DFT results

When cubic Al4CoZnO8 (space group F-43m) is calculated with HSE, the net magnetic moment μ is 0.21 Bohr magnetons per atom.

We ran MS-B86bl on beta-USi2 (space group P6/mmm) (+3% biaxial strain in the (10-10) plane, other dimensions held) and found that its net magnetic moment μ is 0.66 Bohr magnetons per atom.

We ran LDA on LiMgCoPb (space group F-43m) (on the lattice of LiMgPtPb) and found that its net magnetic moment μ is 0.18 Bohr magnetons per atom.

When triclinic C10H12Br2CuN4O2 (space group P-1) (at 4 GPa) is calculated with r²SCAN+D3(BJ), the net magnetic moment μ is 0.03 Bohr magnetons per atom.